With LDA, we obtain for SnBiAs<sub>3</sub>S<sub>7</sub> (space group Cm, monoclinic) (remark: doubtful: it includes the strain energy of another functional's geometry) an energy of mixing from SnBi4S7 and SnAs4S7 in the Cm structure of -9.448 meV/atom.
With PBEsol, we obtain for SnBi<sub>3</sub>AsS<sub>7</sub> (space group Cm, monoclinic) (remark: doubtful: the cell and its end members may not have kept one structure) an energy of mixing from SnBi4S7 and SnAs4S7 in the Cm structure of 9.296 meV/atom.